Calculations on a (110)-oriented GeRh2Zn surface in P4/mmm, no. 123 (4.2 Å thin film) with r2SCAN+D3(BJ)-ATM yield a D(E) averaged from about 0.2 eV below to about 0.2 eV above EF of 0.621 states/eV per atom. Calculations on a (101)-oriented SnV2 surface in I4/mmm, no. 139 (12.1 Å thin film) with HSE06 yield a D(E) averaged from about 0.2 eV below to about 0.2 eV above EF of 0.617 states/eV per atom. Calculations on a (110)-oriented Cu4NiPd surface in P4/mmm, no. 123 (9.4 Å thin film) with WC (remark: doubtful) yield a D(E) averaged from about 0.2 eV below to about 0.2 eV above EF of 0.503 states/eV per atom. With r²SCAN, we obtain for a 2D sheet of Hf3S10V2 in C2/m, no. 12 (1 ML) a D(E) averaged from about 0.2 eV below to about 0.2 eV above EF of 0.335 states/eV per atom, a spin polarisation near the Fermi level of 92.00 % and a largest local magnetic moment (spin contribution) of 1.102 μ_B.